Computed values

formula & symmetry & case & theory & remark & isotropic component of the ¹⁷⁷Hf hyperfine tensor [MHz] & ¹⁷⁷Hf dipolar HFC A_dip (A∥ = A_iso + 2A_dip) [MHz] \\
\hline
hafnium oxide (HfO2) & Pca2_1, no. 29 & magnesium dopant on a hafnium site (Mg_Hf), charge -1, spin 1/2, about C1 symmetry, nucleus: Hf with 7 O at 2.02 to 2.26 Å, 2.26 Å from the atom with the most spin & PBEsol on HSE06 geometries & this charge is never the stable one; the electron may be partly the host's own; the isotropic part lacks core polarization & -12.5 & -0.41 \\